## TiC (P-6m2)
TASK results
N(E) within ~0.2 eV of E_F: 0.129 states/eV per atom